Calculated properties

cubic Lu3TlC [Pm-3m], after r2SCAN structural relaxation / r2SCAN + SOC (remark: its Fermi surface is small, so slight doping could change this greatly) / G/A (ballistic) across (001): 0.0222 ×10¹⁵ S/m² / G/A (ballistic) across (110): 0.0208 ×10¹⁵ S/m² / G/A (ballistic) across (111): 0.0213 ×10¹⁵ S/m²
bare Ru(0001) versus amorphous SiO2 with 4.1 F per nm², initial uptake of tricarbonyl(trimethylenemethane)ruthenium after the inhibitor (dimethylamino)trimethylsilane (100 Pa; a layer with a one-molecule gap in each cell wherever it stays), precursor supplied at 10 Pa / transition-state theory on rev-vdW-DF2//r2SCAN+rVV10 (no better than guessing on published processes) (remark: this method missed its lab check on sticking probabilities; first steps on ideal surfaces, not a film's selectivity; one patch of a glass that a learned potential made; the slab has a lower form; this approach missed its lab check on selectivity; uptake on Ru(0001) may be too high; uptake on fluorinated SiO2 is rough) / log10 of the uptake rate on Ru(0001) over that on fluorinated SiO2 (150 °C): 22.4 / log10 of the uptake rate on Ru(0001) over that on fluorinated SiO2 (250 °C): 18.8 / log10 of the uptake rate on Ru(0001) over that on fluorinated SiO2 (350 °C): 16.3